Calculated properties

Crystal	System	Functional	Remark	net W loading per cycle at T = 100 °C [atoms/nm²]	net W loading per cycle at T = 200 °C [atoms/nm²]	net W loading per cycle at T = 300 °C [atoms/nm²]	net W loading per cycle at T = 400 °C [atoms/nm²]
three-reactant thermal ALD of tungsten on the W(110) facet, with a W(CH$_{3}$)$_{6}$ dose, then a CH$_{3}$CH$_{2}$I dose, then a H$_{2}$ dose	doses: 10 Pa for 2 s then 100 Pa for 10 s then 100 Pa for 10 s, with 5 s purges	a mean-field microkinetic model on rev-vdW-DF2 (worse than guessing on published processes)	this model missed its lab check; the model has no sink for the precursor's carbon, so any that stays limits growth; saturation is unsure, as dense layers rebuild the surface; no growth of W, with solid WC favoured; that may be false, as this functional puts deposition too far uphill	0.00	0.00	0.00	0.00